the reaction Si2H6* → 2 SiH3* on Si-terminated tetragonal MoSi2(112) precovered with 6.5 Br per nm², 1.24 nm² cell / rev-vdW-DF2 (remark: the layer has a lower arrangement that the search missed; the surface itself rearranges; DFT didn't follow the whole path) / Si···Si distance in the TS, breaking bond 2.61 Å / transition-state imaginary-mode wavenumber with immobile slab atoms, sign dropped 105 cm⁻¹ / net charge on the adsorbate at the saddle point (Bader partitioning) 0.18 e / ZPVE correction to the forward barrier height 0.02 eV